Simulation summary

When Y on Al's site next to a vacancy of N in wurtzite AlN [P63mc] (charge -1, spin 1, about Cs symmetry, nucleus: Al with 3 N at 1.90 to 1.95 Å, 2.85 Å from the atom with the most spin) is calculated with PBEsol on HSE06 geometries (remark: the ground state is unsure), the ²⁷Al quadrupolar coupling constant is 5.06 MHz and the Voronoi atomic spin population ρ is 0.266 electrons.
When an interstitial Ta atom in corundum (aluminum(III) oxide) (charge 0, spin 1/2, about C1 symmetry, nucleus: Al with 5 O at 1.79 to 2.05 Å, 2.31 Å from the atom with the most spin) is calculated with r²SCAN on HSE06 geometries, the ²⁷Al quadrupolar coupling constant is -14.6 MHz and the Voronoi atomic spin population ρ is 0.008 electrons.